Computed values

Calculations on perovskite-phase SrHfO3 with 1 scandium substituted for hafnium and 1 hydrogen interstitial for every 8 formula units (lowest-energy config. found, stress = 0, SG P1, pseudocubic a ≤ b ≤ c) with DFT (PBEsol) (remark: the same calculation in PBEsol on the r2SCAN+rVV10 structure missed its lab check) yield an optical permittivity along a of 4.43, an optical permittivity along b of 4.42 and an optical permittivity along c of 4.35.
Calculations on a rock-salt MgO supercell with 4 of its 16 Mg atoms replaced by Be (lowest arrangement found, stress-free, space group Pmn21, pseudocubic axes a ≤ b ≤ c) with DFT (PBEsol) (remark: the same calculation in PBEsol on the r2SCAN+rVV10 structure missed its lab check) yield an optical permittivity along a of 3.14, an optical permittivity along b of 3.14 and an optical permittivity along c of 3.14.
Calculations on a (111)-stacked superlattice of perovskite-structured SrTiO3 and SrHfO3 (1/3 cation-layer stacking, stress-free, P21/c symmetry, apc ≤ bpc ≤ cpc) with DFT-LDA (remark: the same calculation in PBEsol on the r2SCAN+rVV10 structure missed its lab check) yield an optical permittivity along a of 4.84, an optical permittivity along b of 4.85 and an optical permittivity along c of 4.85.
With DFT (PBEsol), we obtain for anatase TiO2 co-doped with 1 Al and 1 P on Ti sites per 16 formula units (most stable of the configurations tested, unstressed, P1 space group, axes in the ideal anatase setting with a ≤ b) (remark: the same calculation in PBEsol on the r2SCAN+rVV10 structure missed its lab check) an optical permittivity along a of 6.45, an optical permittivity along b of 5.99 and an optical permittivity along c of 5.62.
Calculations on BaZrO3 in its perovskite form ((111)-oriented film under 0% biaxial strain, space group C2/c, pseudocubic setting with a ≤ b ≤ c) with DFT-LDA (remark: the same calculation in PBEsol on the r2SCAN+rVV10 structure missed its lab check; its symmetry isn't settled) yield an optical permittivity along a of 4.91, an optical permittivity along b of 4.91 and an optical permittivity along c of 4.97.
With DFT-LDA, we obtain for rutile TiO2 ((110) film at +3% biaxial strain, space group Ima2, the ideal rutile cell's axes a ≤ b) (remark: the same calculation in PBEsol on the r2SCAN+rVV10 structure missed its lab check) an optical permittivity along a of 6.99, an optical permittivity along b of 6.99 and an optical permittivity along c of 8.38.
Calculations on the RP-type layered perovskite Sr2TiO4 ((001) film clamped to the lattice of SrRuO3, space group I4/mmm, the ideal Ruddlesden-Popper cell's axes a ≤ b) with PBEsol on r2SCAN+rVV10 geometries (remark: this method missed its lab check) yield an optical permittivity along a of 5.11, an optical permittivity along b of 5.11 and an optical permittivity along c of 4.83.
Calculations on the rutile phase of TiO2 ((111)-oriented film at 25% of the full misfit strain on WO2, C2/c symmetry, axes of the ideal rutile cell, a ≤ b) with DFT (PBEsol) (remark: the same calculation in PBEsol on the r2SCAN+rVV10 structure missed its lab check) yield an optical permittivity along a of 7.01, an optical permittivity along b of 7.01 and an optical permittivity along c of 8.66.
With PBEsol on r2SCAN+rVV10 geometries, we obtain for perovskite SrTiO3 with 1 La for Sr and 1 Al for Ti in 4 formula units (lowest arrangement found, (001) film at 0% biaxial strain, space group P1, pseudocubic axes a ≤ b) (remark: this method missed its lab check; for one orientation of the dopants) an optical permittivity along a of 5.65, an optical permittivity along b of 5.77 and an optical permittivity along c of 5.74.
Calculations on Si-alloyed anatase TiO2 with 2 Si on the Ti sublattice per 8 formula units (one quasirandom arrangement, vanishing stress tensor, sp. gr. C2/m, ideal anatase crystal axes labeled so that a ≤ b) with PBEsol on r2SCAN+rVV10 geometries (remark: this method missed its lab check) yield an optical permittivity along a of 5.92, an optical permittivity along b of 6.00 and an optical permittivity along c of 5.75.
Calculations on a (110) MgO/BeO superlattice in the rock-salt structure (repeat unit of 1 then 1 cation layers, unstressed, symmetry P21, pseudocubic cell with b ≥ a) with DFT (PBEsol) (remark: the same calculation in PBEsol on the r2SCAN+rVV10 structure missed its lab check; the rock-salt cell is probably only metastable) yield an optical permittivity along a of 3.08, an optical permittivity along b of 3.02 and an optical permittivity along c of 3.11.
Calculations on the 8-formula-unit anatase TiO2 cell containing 1 Sr_Ti and 1 oxygen vacancy (V_O) (most stable of the configurations tested, unstressed, P1 space group, axes in the ideal anatase setting with a ≤ b) with DFT (PBEsol) (remark: the same calculation in PBEsol on the r2SCAN+rVV10 structure missed its lab check; the anatase cell is probably only metastable; the anatase cell is partly reconstructed) yield an optical permittivity along a of 5.73, an optical permittivity along b of 5.17 and an optical permittivity along c of 5.49.